Calculated properties

Calculations on NiAl(110) on KCl(001) (rock salt structure) with r2SCAN+rVV10 with HSE06 band edges yield an electron barrier of 3.89 eV.
With r2SCAN+rVV10 with HSE06 band edges, we obtain for zinc fluoride (110) covered by titanium nitride (001) an electron barrier of 0.25 eV.
Calculations on a Zr3Ir/4H-SiC(000-1) Schottky contact with r2SCAN with HSE06 band edges (remark: this method failed its lab check) yield an electron barrier of 1.45 eV and a hole barrier of 1.69 eV.
With r2SCAN+rVV10 with HSE06 band edges, we obtain for cubic hafnium nitride (100)/tetragonal barium triselenide (001) (remark: this method failed a lab check: a barrier's change between two metals on one substrate) an electron barrier of 0.68 eV and a hole barrier of 1.18 eV.
With r2SCAN+rVV10 with HSE06 band edges, we obtain for tetragonal yttrium disilicide (001)/tetragonal thulium oxyiodide (001) (remark: this method failed a lab check: a barrier's change between two metals on one substrate; 4f levels left out) an electron barrier of 1.59 eV and a hole barrier of 2.42 eV.
Calculations on a PdSn4/gallium nitride (0001) Schottky contact with r2SCAN with HSE06 band edges (remark: this method failed its lab check) yield an electron barrier of 1.01 eV and a hole barrier of 2.14 eV.
Calculations on a Ti3Ga/zinc telluride (001) Schottky contact with r2SCAN with HSE06 band edges (remark: this method failed its lab check) yield an electron barrier of 1.32 eV and a hole barrier of 0.64 eV.
Calculations on hexagonal YGa2(11-20)/cubic cesium chloride (110) with r2SCAN+rVV10 with HSE06 band edges (remark: this method failed a lab check: a barrier's change between two metals on one substrate) yield an electron barrier of 2.19 eV and a hole barrier of 4.40 eV.
With r2SCAN+rVV10 with HSE06 band edges, we obtain for the ML molybdenum diselenide/tantalum disulfide interface (remark: this method failed a lab check: a barrier's change between two contacts, against spectra) an electron barrier of 1.761 eV and a hole barrier of 0.044 eV.
Calculations on the ML tin disulfide/silver(111) interface with r2SCAN+rVV10 with HSE06 band edges (remark: this method failed a lab check: a barrier's change between two contacts, against spectra) yield an electron barrier of 0.138 eV and a hole barrier of 2.325 eV.
With r2SCAN+rVV10 with HSE06 band edges, we obtain for the ML antimony telluride/tantalum nitride (110) interface (remark: the sheet didn't stay whole; this method failed a lab check: a barrier's change between two contacts, against spectra) an electron barrier of 0.076 eV and a hole barrier of 0.658 eV.
Calculations on Pm-3m NbRh3(111) on I41/amd SrCu2O2(100) with r2SCAN+rVV10 with HSE06 band edges (remark: this method failed a lab check: a barrier's change between two metals on one substrate) yield an electron barrier of 1.66 eV and a hole barrier of 1.44 eV.